Computed values

rev-vdW-DF2 predicts that CCHCH2CCCHCHC on O-precovered Rh(211) (5.6 O/nm²) (lateral cell area: 1.07 nm²) (remark: the surface itself rearranges; the layer rearranges into a higher form than its reference, and a lower one may exist; the search may have missed a lower arrangement of the layer) has a net Bader charge of the adsorbate of -0.75 e, a work-function difference between the surface with and without the adsorbate of -0.78 eV and a highest adsorbate normal-mode frequency (harmonic approximation) of 3055 cm⁻¹. rev-vdW-DF2 predicts that Ni(CH3CH(CH3)NCHCHNC(CH3)CH3) adsorbed at the (10-11) face of Ni2Al3 with Al termination has a net Bader charge of the adsorbate of -3.26 e, a ΔΦ_ads at an area of 1.93 nm² per adsorbate of -0.17 eV and a highest adsorbate normal-mode frequency (harmonic approximation) of 3062 cm⁻¹. rev-vdW-DF2 gives Ir(CH2CHCH2)2(CH2CHCH) adsorbed on Ir(100) a net Bader charge of the adsorbate of -0.20 e, a ΔΦ_ads at an area of 1.86 nm² per adsorbate of -0.83 eV and a highest adsorbate normal-mode frequency (harmonic approximation) of 3088 cm⁻¹. rev-vdW-DF2 predicts that Si2Cl6 adsorbed on Si-terminated tetragonal MoSi2(112) precovered with 3.2 N(CH3)2 per nm² (lateral cell area: 1.24 nm²) has a net Bader charge of the adsorbate of -0.03 e, a work-function difference between the surface with and without the adsorbate of 0.08 eV and a highest adsorbate normal-mode frequency (harmonic approximation) of 592 cm⁻¹.